Computed values

crystal	space group	system	method	on-site IFC along the stiffest principal axis (rest of the lattice fixed) [eV/Å²]	middle eigenvalue of the on-site force-constant matrix with all other atoms held fixed [eV/Å²]	on-site force constant along the softest direction (all other atoms fixed) [eV/Å²]
cubic diamond (carbon)	-	O on a lattice site next to O on a lattice site, charge -1, Cs but nearly C2h symmetry, atom: the defect's O with the longer distance to its nearest C, with 2 C as neighbours	DFT (r2SCAN)	48.7	35.2	10.4
α-alumina	#167	Y dopant on an Al site next to a C dopant on an O site, charge +3, C1 symmetry, atom: the defect's C, with 2 O, 2 Al and 1 Y as neighbours	DFT (r2SCAN)	40.8	27.6	12.4